WC-type niobium mononitride, (112̄0) slab, 7.3 Å thick film by r2SCAN → WF 4.13 eV [observed: NbN (phase not stated): work function = 3.92 eV]
orthorhombic TiHfSi₂ in Pmc2₁, (010) slab, 10.3 Å thick film by RPBE → WF 3.53 eV
rhombohedral copper chromium diselenide in R3m, (112̄0) slab, 7.3 Å thick film by PBE → WF 4.60 eV
TiSe in Pnma, (010) surface, 6.8 Å film by PBEsol → WF 4.04 eV
cubic ZnReHf₂ in Fm3̄m, (110) slab, 6.9 Å thick film by PBEsol → WF 4.42 eV
HfNiSi2 in Pmn21, (100) surface, 7.7 Å film by PBE → WF 4.14 eV
FeB-type hafnium monosilicide, (100) slab, 3.5 Å thick film by PBE → WF 3.19 eV
rock-salt HfN in Fm-3m, (110) surface, 9.6 Å film by LDA → WF 3.82 eV [observed: HfN (Fm-3m): work function = 3.7 eV]